Task: estimate the r2SCAN+rVV10 result for a-Si41N21H38 (at.%, 2.170 g/cm3) (remark: a learned potential made the glass).
Answer: Cahill-Pohl minimum thermal conductivity at 300 K 1.3 W/(m K), Cahill-Pohl minimum thermal conductivity at high temperature 1.7 W/(m K), longitudinal speed of sound 7.13 km/s and transverse speed of sound 4.04 km/s

Task: estimate the r2SCAN+rVV10 result for amorphous Al43Ge42Si10Ga5 oxide (remark: a learned potential made the glass).
Answer: electronic dielectric constant 2.78 and static dielectric constant 7.46

Task: estimate the r2SCAN+rVV10 result for a-Ge23Sb47Te30 (remark: a learned potential made the glass).
Answer: harmonic heat capacity (500 K) 0.220 J/(g K) and harmonic heat capacity (600 K) 0.221 J/(g K)

Task: estimate the r2SCAN+rVV10 result for amorphous C51H31Si18 at 1.798 g/cm³ (remark: a learned potential made the glass).
Answer: harmonic heat capacity (500 K) 1.33 J/(g K) and harmonic heat capacity (600 K) 1.48 J/(g K)

Q: What does r2SCAN+rVV10 give for amorphous 80.7HfO2·9.1Al2O3·4.5Ta2O5·5.7ZrO2 (remark: a learned potential made the glass; this method failed its lab check; its conductivities tend to be low)?
A: The Allen-Feldman thermal conductivity at 300 K is 0.839 W/(m K) and the thermal diffusivity at 300 K is 0.331 mm²/s.

Task: estimate the r2SCAN with HSE06's shift result for a-Ge28Si24As8Se40 (remark: a learned potential made the glass; this method failed a lab check: Tauc gap, between like materials).
Answer: calculated Tauc gap 1.111 eV

Task: estimate the r2SCAN+rVV10 result for a-Ge36Te64 (remark: a learned potential made the glass).
Answer: harmonic heat capacity (100 K) 0.183 J/(g K), harmonic heat capacity (150 K) 0.206 J/(g K), harmonic heat capacity (200 K) 0.216 J/(g K), harmonic heat capacity (250 K) 0.221 J/(g K), harmonic heat capacity (300 K) 0.224 J/(g K) and harmonic heat capacity (400 K) 0.227 J/(g K)

Q: What does r²SCAN give for a-Ti55Si20N25 (remark: a learned potential made the glass)?
A: The harmonic heat capacity (500 K) is 0.648 J/(g K) and the harmonic heat capacity (600 K) is 0.664 J/(g K).